Calculated properties

GeSi₂N₄ (P2₁/m), antimony on the germanium site, 1 in every 4 substituted / PBEsol (remark: doubtful) / change in volume per atom 3.626 %
CuBa₂H₆ (Cmce), oxygen on the hydrogen site (site 3 of 3), 8.33% O doping / PBEsol (remark: doubtful) / change in volume per atom 1.414 %
ordered ZnS₀.₅Te₀.₅ (P3m1), aluminum on the zinc site (next to 4 Te), 25% Al doping / r2SCAN (remark: doubtful) / change in volume per atom 2.513 %
Ba2NaOsO6 (Fm-3m), Zr substituting for Ba, 1 in 8 / PBE / change in volume per atom 2.136 %